DFT results

Within r2SCAN + Landauer transport, the L12 Al3Sc(111) / C54 TiSi2(001) junction (listed from the bottom up, matched at 3:4 surface cells, strained by up to 2.7%, close-packed rows parallel, with a the shortest axis and c the longest) (remark: this method missed its lab check on sharp joins of pure metals; an idealized interface) is found to have a resistance–area product (RA) of 1.96 fΩ m², a mode-averaged reflection probability of electrons injected from the bottom Al$_3$Sc electrode of 52.8 %, a mean electron reflection probability for incidence from the upper TiSi$_2$ of 49.0 % and a Landauer conductance divided by cross-sectional area of 0.2594 ×10¹⁵ S/m².
Within r2SCAN on r2SCAN+rVV10 geometries, reacted PhSH (split into C6H5S (on O and Ru) and H (on Ru)) on O(2×2)/Ru(0001) surface with hcp-site O at 1/4 ML coverage (coverage = 0.99/nm2) (remark: other products may be lower) is found to have a surface work function in the presence of the adsorbate of 4.54 eV.
Within HSE06-D3(BJ)//r2SCAN+rVV10, the etch reaction HfF4(s) + 3 CH3COOH(g) → HfF(CH3COO)3(g) + 3 HF(g) of HfF$_4$ bulk (C2/c) (remark: only r2SCAN+rVV10 has a lab check's verdict) is found to have an overall reaction energy per atom removed of 2.55 eV.
Within scalar-relativistic PBE0, the Ne + Cs system (two neutral atoms in free space) (zero of energy at infinitely separated atoms, lowest electronic state obtained) (remark: not checked against measurements) is found to have an E$_{int}$ at R = 0.2 Å of 9721.5 eV, an E$_{int}$ at R = 0.25 Å of 5991.2 eV, an E$_{int}$ at R = 0.3 Å of 3979.9 eV, an E$_{int}$ at R = 0.4 Å of 1974.1 eV, an E$_{int}$ at R = 0.45 Å of 1428.1 eV and an E$_{int}$ at R = 0.5 Å of 1057.2 eV.